* bare (111) surface of cubic bixbyite In<sub>2</sub>O<sub>3</sub>, surface In atom (bonded to 5 O, and to Cl of the adsorbate; 0.9 Å below the adsorbate-free surface's top heavy atom; one of 2 alike) beside reacted TiCl4 (split into Cl3Ti (on In and O) and Cl (on In)), coverage 0.56 per nm²: HSE06 ΔSCF on r2SCAN+rVV10 geometries (remark: its lab check passed, but had no case like this; other products may be lower) XPS chemical shift of In 3d5/2 from the substrate component 0.31 eV